ZrTa14W (Cmmm, #65)
functional: r2SCAN
permittivity at 633 nm (ε1): -4.5
permittivity at 633 nm (ε2): 7.6

LiSr2Pt4Ge3 (P-4m2)
functional: r2SCAN
mean Bader basin volume (Li): 3.3 Å³
mean Bader basin volume (Sr): 17.7 Å³
mean Bader basin volume (Pt): 26.1 Å³
mean Bader basin volume (Ge): 16.9 Å³

CaLaBi6 (P4/mmm, #123)
functional: r2SCAN+rVV10
resistivity times mean free path along worst axis: 13.5 ×10⁻¹⁶ Ω m²

PuOs4P12 (Im-3, #204)
functional: r2SCAN
formation energy: -0.67 eV per atom